| Formula | Symmetry | Case | Functional | Remark | Quadrupole coupling eQVzz/h of ⁶⁹Ga [MHz] |
|---|---|---|---|---|---|
| wurtzite GaN | P63mc | Mn on Ga's site, charge 0, spin 2, about C3v symmetry, nucleus: Ga with 4 N at 1.93 to 1.96 Å, 3.19 Å from the atom with the most spin, mean of 6 alike | DD-PBE0 on HSE06 geometries | the sign means little, as η is near 1 | 4.38 |